Computed values

## KAg5F6 (C2/m)
r2SCAN shifted to the HSE06 gap results
calculated absorption onset relative to the band gap: 0.74 eV
direct-transition absorption onset at α = 10 × 10⁴ cm⁻¹: 3.82 eV
α_dir(589 nm): 0.087 per μm
limiting efficiency of a 0.5-micrometre-thick solar cell based on the direct absorption spectrum: 8.4 %

## ReP₄ (Pbca)
r2SCAN shifted to the HSE06 gap results
calculated absorption onset relative to the band gap: 0.35 eV
direct-transition absorption onset at α = 10 × 10⁴ cm⁻¹: 2.16 eV
α_dir(589 nm): 7.3 per μm
limiting efficiency of a 0.5-micrometre-thick solar cell based on the direct absorption spectrum: 23.5 %

## CuSbOSe (Pmc2₁)
r2SCAN shifted to the HSE06 gap results
calculated absorption onset relative to the band gap: 0.30 eV
direct-transition absorption onset at α = 10 × 10⁴ cm⁻¹: 2.06 eV
α_dir(589 nm): 11 per μm
limiting efficiency of a 0.5-micrometre-thick solar cell based on the direct absorption spectrum: 24.4 %

## K₃Ac₃PaS₈ (R3̄m)
r2SCAN+rVV10 shifted to the HSE06 gap results
calculated absorption onset relative to the band gap: 0.15 eV
direct-transition absorption onset at α = 10 × 10⁴ cm⁻¹: 4.79 eV
α_dir(589 nm): 0.33 per μm
limiting efficiency of a 0.5-micrometre-thick solar cell based on the direct absorption spectrum: 10.7 %

## K₂CdSi (Cmcm)
r2SCAN shifted to the HSE06 gap results
calculated absorption onset relative to the band gap: 0.41 eV
direct-transition absorption onset at α = 10 × 10⁴ cm⁻¹: 1.80 eV
α_dir(589 nm): 44 per μm
limiting efficiency of a 0.5-micrometre-thick solar cell based on the direct absorption spectrum: 8.1 %

## Rb₂Ac₂PaS₆ (C2/m)
r2SCAN+rVV10 shifted to the HSE06 gap results
calculated absorption onset relative to the band gap: 0.01 eV
direct-transition absorption onset at α = 10 × 10⁴ cm⁻¹: 4.79 eV
α_dir(589 nm): 0.00 per μm
limiting efficiency of a 0.5-micrometre-thick solar cell based on the direct absorption spectrum: 13.0 %

## CsTb₂Ag₃Te₅ (Cmcm)
r2SCAN+rVV10 shifted to the HSE06 gap results
remark: 4f levels left out
calculated absorption onset relative to the band gap: 0.47 eV
direct-transition absorption onset at α = 10 × 10⁴ cm⁻¹: 2.51 eV
α_dir(589 nm): 1.5 per μm
limiting efficiency of a 0.5-micrometre-thick solar cell based on the direct absorption spectrum: 16.5 %

## AgSbP2S6 (P-1)
r2SCAN+rVV10 shifted to the HSE06 gap results
calculated absorption onset relative to the band gap: 0.50 eV
direct-transition absorption onset at α = 10 × 10⁴ cm⁻¹: 3.07 eV
α_dir(589 nm): 0.00 per μm
limiting efficiency of a 0.5-micrometre-thick solar cell based on the direct absorption spectrum: 10.8 %